Calculated properties

crystal & space group & method & formation energy from the elements [eV per atom] \\
\hline
monoclinic TaNbPt$_{2}$Pd$_{8}$ & #12 & DFT-PBEsol & -0.44 \\